r2SCAN meta-GGA run on trigonal ordered Hf0.5Ti0.5N (P-3m1), tantalum replacing hafnium (TaHf) (site 2 of 2), 16.7% Ta substitution finished: electronic density of states near the Fermi level (within about 0.4 eV) = 0.364 states/eV per atom
vdW-DF3-opt1 run on monoclinic Zn5FeSc6 (C2/m) finished: electronic density of states near the Fermi level (within about 0.4 eV) = 0.702 states/eV per atom
PET-OMat-S (machine-learned potential) run on tetragonal Ni5AgSe8 (I-4m2), neutral selenium-on-nickel antisite (SeNi) (4-fold site), relative to the pure elements, supercell of 28 atoms finished: formation enthalpy = 1.28 eV
r²SCAN+D3(BJ) run on trigonal TaHf3Se8 (P-3m1), neutral tantalum interstitial (Ta_i), cell size N_atoms = 36 finished: maximum atomic displacement in the host lattice = 0.156 Å
HSE06 hybrid DFT run on monoclinic Zn2Au2Pd5(010) surface (C2/m), film thickness 6.0 Å finished: electronic density of states near the Fermi level (within about 0.2 eV) = 0.295 states/eV per atom
SevenNet-l3i5+D3(BJ) (machine-learned potential) run on cubic Sn2Ca6O (Fm-3m) finished: lowest zone-centre optic mode frequency (negative when imaginary) = -31.36 cm⁻¹
HSE06 hybrid DFT run on orthorhombic ordered MoS0.5Te1.5 (Pmn2_1) (remark: doubtful: it includes the strain energy of another functional's geometry) finished: E_form = -0.46 eV atom⁻¹
MACE-MPA-0 (machine-learned potential) run on GaAl2As3 (Cmc21) finished: cell volume per atom = 23.6 Å³/atom
TASK run on triclinic LiHAlPO5 (P-1), silicon replacing aluminum (SiAl) (site 1 of 2), substitution level 1/4 finished: total spin magnetic moment of the cell = 0.998 Bohr magnetons, max. atomic spin moment m_s = 0.485 Bohr magnetons
r2SCAN meta-GGA run on AlGa2Ni2, (11-20)-cut slab, ~8 Å thick, indexed on the ordered crystal's axes, outermost Al replaced by Sn finished: computed E_g = 0.00 eV
r²SCAN+rVV10 run on tetragonal Pd14CrTe (P4/mmm), neutral palladium monovacancy (VPd) (site 1 of 5), relative to the pure elements, supercell of 32 atoms finished: formation enthalpy = 1.59 eV
PBEsol+D3(BJ) run on Mg2Zn8Se2Te5S3 (Pm) finished: m_h* (harmonic average over directions) = 0.291 m0
TASK run on orthorhombic Ca2BN2Cl(001) surface (Pnma), film thickness 13.4 Å finished: electron affinity χ = 1.10 eV
GW (G₀W₀@PBEsol) run on orthorhombic Cu2SiO3 (Cmc2_1) finished: computed lowest direct bandgap = 2.901 eV
rVV10 run on trigonal ordered In0.5Ga0.5Te (P-3m1), two-dimensional crystal, 2-layer finished: cleavage energy = 0.32 J/m²
mBEEF run on tetragonal Ir2MoMg (P4/mmm), ruthenium replacing iridium (RuIr), substitution level 1/16 finished: electronic density of states near the Fermi level (within about 0.4 eV) = 0.597 states/eV per atom
r2SCAN meta-GGA run on trigonal In2AgAuNi (P3m1), neutral silver-on-gold antisite (AgAu), cell size N_atoms = 30 finished: electronic density of states near the Fermi level (within about 0.4 eV) = 0.471 states/eV per atom
r²SCAN+rVV10 run on orthorhombic Al8CuPtRh2 (C222), neutral aluminum-on-copper antisite (AlCu), relative to the pure elements, supercell of 48 atoms (remark: doubtful) finished: formation enthalpy = 0.60 eV
r2SCAN meta-GGA run on tetragonal Cd4AsSe2I (I-42m), neutral iodine monovacancy (VI), relative to the pure elements, supercell of 32 atoms finished: formation enthalpy = 3.23 eV
r2SCAN meta-GGA run on cubic MnMoV2(110) surface (F-43m), film thickness 4.2 Å finished: electronic density of states near the Fermi level (within about 0.2 eV) = 1.083 states/eV per atom
HSE06 hybrid DFT run on stannite-type SnHgCu2Te4, titanium replacing tin (TiSn), substitution level 1/4 finished: computed largest eigenvalue gap in the neighborhood of the Fermi level = 0.733 eV, computed energy of the lowest unoccupied state relative to the highest occupied state = 0.733 eV
r2SCAN meta-GGA run on Al2Ga2Se3S2 (Cm) finished: Al–neighbour distance averaged over the 6 closest atoms = 2.551 Å, Ga–neighbour distance averaged over the 6 closest atoms = 2.670 Å
PET-OMAD-S (machine-learned potential) run on tetragonal Ca4GeTe4Se (I4) finished: cell volume per atom = 29.5 Å³/atom
SevenNet-0 (machine-learned potential) run on monoclinic AgMg2Ca3 (C2/m), neutral magnesium monovacancy (VMg) (next to 2 Ag, 8 Ca and 4 Mg), relative to the pure elements, supercell of 36 atoms finished: formation enthalpy = 0.27 eV
DFT-LDA run on tetragonal Rh8V(100) surface (I4/mmm), film thickness 8.0 Å finished: computed E_g = 0.00 eV
BLYP run on orthorhombic AgAu2 (Fddd), magnesium replacing silver (MgAg), substitution level 1/8 (remark: doubtful: it includes the strain energy of another functional's geometry) finished: energy of substitution = -1.64 eV
HISS+SOC run on trigonal AlGa3PSb3(11-20) surface (P3m1), film thickness 10.5 Å (remark: doubtful: this k-mesh is coarse for a metal) finished: electron affinity χ = 3.78 eV
DFT (PBEsol) run on orthorhombic AuRh2La2(110) surface (Cmmm), film thickness 3.8 Å finished: WF = 2.86 eV
TM run on SmAgPb (P63mc) finished: magnetization M = 1.90 Bohr magnetons per atom
HSE06 hybrid DFT run on tetragonal La2NBi(100) surface (P4/nmm), film thickness 9.5 Å finished: electron affinity χ = 2.25 eV
DFT (PBEsol) run on tetragonal AlZnPd2Sr(100) surface (I-4m2), film thickness 6.3 Å finished: surface energy = 1.09 J/m²
HSE06 hybrid DFT run on orthorhombic AuZr2C(100) surface (Cmcm), film thickness 4.9 Å finished: computed E_g = 0.00 eV